At the DFT (r2SCAN) level, BaPt<sub>5</sub>Ga<sub>3</sub> (Cmcm, orthorhombic) shows an imaginary dielectric function ε<sub>2</sub> (interband only) at 3 eV of 11 and an imaginary dielectric function ε<sub>2</sub> (interband only) at 5 eV of 5.3.
At the DFT (r2SCAN) level, Sc<sub>2</sub>GaGe<sub>2</sub> (Immm, orthorhombic) shows an imaginary dielectric function ε<sub>2</sub> (interband only) at 0.5 eV of 48, an imaginary dielectric function ε<sub>2</sub> (interband only) at 0.75 eV of 33, an imaginary dielectric function ε<sub>2</sub> (interband only) at 1 eV of 27, an imaginary dielectric function ε<sub>2</sub> (interband only) at 1.25 eV of 25, an imaginary dielectric function ε<sub>2</sub> (interband only) at 1.5 eV of 22 and an imaginary dielectric function ε<sub>2</sub> (interband only) at 2 eV of 19.
At the DFT (r2SCAN) level, Pd8ZnSb2 (Immm) shows an imaginary dielectric function ε<sub>2</sub> (interband only) at 3 eV of 9.1 and an imaginary dielectric function ε<sub>2</sub> (interband only) at 5 eV of 5.8.
At the DFT (r2SCAN) level, La<sub>2</sub>Ir<sub>2</sub>Al (Immm, orthorhombic) shows an imaginary dielectric function ε<sub>2</sub> (interband only) at 3 eV of 19 and an imaginary dielectric function ε<sub>2</sub> (interband only) at 5 eV of 8.5.